With PBEsol, we obtain for a Ga_Hg center (site 1 of 2) in ordered Mg0.2Hg0.4Zn0.4Te (space group R3m) (1 of 8 replaced) a substitution energy of 0.30 eV.
Calculations on Pd substituting for Ru (next to 8 Ru and 4 Ti) in TiTaRu6 (space group P4/mmm) (1 in 24) with LDA (remark: doubtful: it includes the strain energy of another functional's geometry) yield a substitution energy of -0.21 eV.
With PBEsol, we obtain for a Cd_Co center in PtCoO2 delafossite (1 of 7 replaced) a substitution energy of 2.53 eV.
With GAM, we obtain for Zn substituting for Al (site 2 of 2) in ScAl2B3N6 (space group Cm) (1 in 6) (remark: doubtful: it includes the strain energy of another functional's geometry) a substitution energy of 3.07 eV.
With PBEsol, we obtain for a Sb_Zn center (next to 4 Te) in ordered ZnS0.2Te0.8 (space group Cm) (1 of 25 replaced) a substitution energy of 2.66 eV.
Calculations on a Hg_Cu center in Rb2Cu2TiS4 (space group P4_2/mcm) (1 of 8 replaced) with LDA (remark: doubtful: it includes the strain energy of another functional's geometry) yield a substitution energy of 1.70 eV.
Calculations on a Rh_Sn center in stannite copper cadmium tin selenide (1 of 4 replaced) with r2SCAN+SOC (remark: doubtful: it includes the strain energy of another functional's geometry) yield a substitution energy of 1.43 eV.
With PBEsol, we obtain for a Mn_Mg center in zincblende magnesium selenide (1 of 27 replaced) a substitution energy of 1.98 eV.
Calculations on a Ni_Pt center in platinum monoboride (space group R-3m) (1 of 14 replaced) with PBEsol yield a substitution energy of 0.20 eV.
With TM, we obtain for a Ge_Se center (site 2 of 2) in niobium diselenide (space group P6_3/mmc) (1 of 32 replaced) (remark: doubtful: it includes the strain energy of another functional's geometry) a substitution energy of 2.44 eV.
Calculations on a Pd_Co center in Fe7Co2PtNi4 (space group P2/m) (1 of 4 replaced) with PBEsol yield a substitution energy of -0.08 eV.
With PBEsol, we obtain for a Nb_Ge center in A15 V3Ge (space group Pm-3n) (1 of 8 replaced) a substitution energy of 1.65 eV.
Calculations on a Nb_Ti center in L12 TiIr3 (1 of 8 replaced) with vdW-DF-cx (remark: doubtful: it includes the strain energy of another functional's geometry) yield a substitution energy of 0.29 eV.
With PET-OMat-S (machine-learned potential), we obtain for a Mn_V center in B2 VRu (1 of 16 replaced) a substitution energy of -0.07 eV.
With r2SCAN, we obtain for a Na_Nb center (5-fold site) in Ba2Nb5O9 (space group P4/mmm) (1 of 10 replaced) a substitution energy of 0.95 eV.
Calculations on Au substituting for In in wurtzite InAs (space group P63mc) (1 in 18) with r2SCAN (remark: doubtful) yield a substitution energy of 2.02 eV.